formula	space group	case	theory	result
ordered inverse spinel dizinc stannate	P4_122	gadolinium substituting for tin (Gd_Sn)	DD-RSH-CAM	closest gadolinium–oxygen distance, charge state +1 2.19 angstrom; off-center displacement of Gd (charge state +1) 0.27 angstrom; closest gadolinium–oxygen distance, charge state 0 2.17 angstrom; off-center displacement of Gd (charge state 0) 0.11 angstrom; closest gadolinium–oxygen distance, charge state -1 2.19 angstrom; off-center displacement of Gd (charge state -1) 0.14 angstrom
ferroelectric lithium metatantalate	-	gadolinium substituting for tantalum (Gd_Ta)	DD-RSH-CAM	closest gadolinium–oxygen distance, charge state +4 2.09 angstrom; off-center displacement of Gd (charge state +4) 0.18 angstrom; closest gadolinium–oxygen distance, charge state +3 2.12 angstrom; off-center displacement of Gd (charge state +3) 0.15 angstrom; closest gadolinium–oxygen distance, charge state +2 2.12 angstrom; off-center displacement of Gd (charge state +2) 0.09 angstrom
YAG (Y3Al5O12)	Ia-3d	Gd on Al's site, on the 16a site with 6 O neighbours at a mean 1.92 Å	r2SCAN	closest gadolinium–oxygen distance, charge state 0 2.22 angstrom; off-center displacement of Gd (charge state 0) 0.00 angstrom